Computed values

| Formula | Space group | Method | Modulus of rigidity [GPa] | Young modulus [GPa] | Poisson's ratio σ | ρ [g/cm^3] | Bulk modulus of elasticity [GPa] | Ranganathan–Ostoja-Starzewski anisotropy index |
|---|---|---|---|---|---|---|---|---|
| BaPdBi2 | Cmmm | r2SCAN+rVV10 | 19.7 | 52.5 | 0.33 | 8.98 | 50.6 | 4.1 |
| SrTaO3 | Pnma | r²SCAN | 74.9 | 198 | 0.32 | 8.06 | 182 | 0.36 |